amorphous mixed oxide of indium, gallium and zinc in the atomic proportions 3:2:1, O atom (bonded to 1 Ga and 3 Zn; 2.69 Å from the defect) at an O vacancy (charge 0; the missing O was bonded to 1 In, 1 Ga and 2 Zn; nearest metals In at 1.7 Å, Zn at 1.9 Å, Zn at 2.2 Å, Ga at 2.6 Å and In at 3.6 Å) / HSE06 on r2SCAN geometries (remark: such values missed their lab check; a learned potential made the glass; includes a lasting rearrangement of the glass) / C_Q(¹⁷O): -2.84 MHz
a-GaZnO (Ga:Zn = 1:5), O atom (bonded to 1 Ga and 2 Zn; 2.70 Å from the defect) at an O vacancy with one H 2.3 Å away (charge -1; as H on metal; the missing O was bonded to 1 Ga and 3 Zn; the metals nearest to the vacant site are Zn at 1.3 Å, Ga at 1.5 Å, Zn at 2.0 Å, Zn at 2.4 Å and Zn at 3.5 Å) / LAK on r2SCAN geometries (remark: such values missed their lab check; a learned potential made the glass; metals trap two of the electrons, and in HSE06 such forms are almost never as stable as charge +1) / C_Q(¹⁷O): 4.82 MHz
amorphous Ga-Zn oxide (Ga:Zn = 5:1), O atom (bonded to 3 Ga; 3.74 Å from the defect) at interstitial H (charge -1; as H on metal; nearest metals Ga at 1.6 Å, Ga at 2.7 Å, Ga at 3.2 Å, Ga at 3.2 Å and Zn at 3.4 Å) / LAK on r2SCAN geometries (remark: such values missed their lab check; a learned potential made the glass; usually not the lowest form at this charge; includes a lasting rearrangement of the glass) / C_Q(¹⁷O): 4.96 MHz
amorphous Ga2O3, O atom (bonded to 3 Ga at 1.85 to 1.96 Å), undefected host, quenched structure no. 5 / r2SCAN with semicore states (remark: such values missed their lab check; a learned potential made the glass) / C_Q(¹⁷O): 5.05 MHz
amorphous mixed oxide of indium, gallium and zinc in the atomic proportions 1:3:2, O atom (bonded to 1 In and 2 Zn at 1.82 to 2.12 Å), undefected host, quenched structure no. 8 / LAK on r2SCAN geometries (remark: such values missed their lab check; a learned potential made the glass) / C_Q(¹⁷O): -2.47 MHz
amorphous mixed oxide of indium, gallium and zinc in the atomic proportions 2:3:1, O atom (bonded to 2 In and 1 Ga; 2.94 Å from the defect) at interstitial H (charge -1; as a hydroxyl; nearest metals Ga at 2.1 Å, Ga at 2.3 Å, In at 2.4 Å, Zn at 2.7 Å and Zn at 3.2 Å) / r²SCAN (remark: such values missed their lab check; a learned potential made the glass; the structure isn't a minimum in HSE06; metals trap two of the electrons, and in HSE06 such forms are almost never as stable as charge +1) / C_Q(¹⁷O): 4.53 MHz / EFG asymmetry parameter η: 0.34
amorphous mixed oxide of indium, gallium and zinc in the atomic proportions 10:1:1, O atom (bonded to 3 In at 2.10 to 2.14 Å), undefected host, quenched structure no. 7 / LAK on r2SCAN geometries (remark: such values missed their lab check; a learned potential made the glass) / C_Q(¹⁷O): 2.56 MHz
amorphous mixed oxide of indium, gallium and zinc in the atomic proportions 1:3:6, O atom (bonded to 1 In and 3 Zn; 3.01 Å from the defect) at an O vacancy holding two H (charge +2; as one H on metal and a hydroxyl; the missing O was bonded to 1 Ga and 3 Zn; nearest metals Ga at 1.6 Å, Zn at 2.1 Å, Zn at 2.1 Å, Zn at 2.6 Å and In at 3.4 Å) / LAK on r2SCAN geometries (remark: such values missed their lab check; a learned potential made the glass) / C_Q(¹⁷O): 2.11 MHz
amorphous mixed oxide of indium, gallium and zinc in the atomic proportions 5:1:6, O atom (bonded to 3 In and 1 Zn; 3.45 Å from the defect) at interstitial H (charge +1; as a hydroxyl; nearest metals In at 2.6 Å, Zn at 2.7 Å, In at 2.8 Å, In at 2.8 Å and Ga at 2.9 Å) / HSE06 on r2SCAN geometries (remark: such values missed their lab check; a learned potential made the glass) / C_Q(¹⁷O): 1.74 MHz
amorphous In-Ga-Zn oxide (In:Ga:Zn = 4:1:1), O atom (bonded to 3 In and 1 Zn at 2.08 to 2.30 Å), defect-free, quenched sample 5 / r2SCAN with semicore states (remark: such values missed their lab check; a learned potential made the glass) / C_Q(¹⁷O): 1.55 MHz
amorphous In-Ga-Zn oxide (In:Ga:Zn = 1:2:1), O atom (bonded to 1 In, 1 Ga and 2 Zn; 3.82 Å from the defect) at interstitial H (charge +1; as a hydroxyl; nearest metals Zn at 2.2 Å, Zn at 2.6 Å, Ga at 2.7 Å, Ga at 2.8 Å and In at 2.9 Å) / r²SCAN (remark: such values missed their lab check; a learned potential made the glass) / C_Q(¹⁷O): 1.24 MHz / EFG asymmetry parameter η: 0.27
a-InGaO (In:Ga = 3:1), O atom (bonded to 1 In and 2 Ga; 2.48 Å from the defect) at an O vacancy holding one H (charge -1; as H on metal; the missing O was bonded to 3 In and 1 Ga; nearest metals In at 1.9 Å, In at 2.0 Å, Ga at 2.1 Å, In at 2.7 Å and Ga at 3.7 Å) / HSE06 on r2SCAN geometries (remark: such values missed their lab check; a learned potential made the glass; it may ionize in a larger cell; metals trap two of the electrons, and in HSE06 such forms are almost never as stable as charge +1) / C_Q(¹⁷O): 5.39 MHz
a-InZnO (In:Zn = 1:5), O atom (bonded to 1 In and 3 Zn at 1.97 to 2.18 Å) (the higher in coupling of 2 such), undefected host, quenched structure no. 3 / r2SCAN with semicore states (remark: such values missed their lab check; a learned potential made the glass) / C_Q(¹⁷O): 1.65 MHz
amorphous Ga-Zn oxide (Ga:Zn = 1:1), O atom (bonded to 1 Ga and 2 Zn; 3.46 Å from the defect) at interstitial H (charge -1; as H on metal; nearest metals Ga at 1.5 Å, Zn at 2.8 Å, Zn at 2.9 Å, Ga at 3.1 Å and Ga at 3.2 Å) / LAK on r2SCAN geometries (remark: such values missed their lab check; a learned potential made the glass; usually not the lowest form at this charge) / C_Q(¹⁷O): 5.18 MHz
amorphous In2O3, O atom (bonded to 4 In; 3.44 Å from the defect) at interstitial H (charge -1; as H on metal; nearest metals In at 2.0 Å, In at 2.1 Å, In at 2.4 Å, In at 2.8 Å and In at 3.3 Å) / r²SCAN (remark: such values missed their lab check; a learned potential made the glass; usually not the lowest form at this charge) / C_Q(¹⁷O): -2.09 MHz / EFG asymmetry parameter η: 0.49
a-InGaO (In:Ga = 1:1), O atom (bonded to 2 In and 1 Ga; to 3 In and 1 Ga without the defect; 2.53 Å from the defect) at an O vacancy holding one H (charge +1; as H on metal; the missing O was bonded to 3 In and 1 Ga; nearest metals In at 2.5 Å, In at 2.5 Å, In at 2.7 Å, Ga at 2.7 Å and In at 3.0 Å) / r²SCAN (remark: such values missed their lab check; a learned potential made the glass; includes a lasting rearrangement of the glass) / C_Q(¹⁷O): 3.61 MHz / EFG asymmetry parameter η: 0.29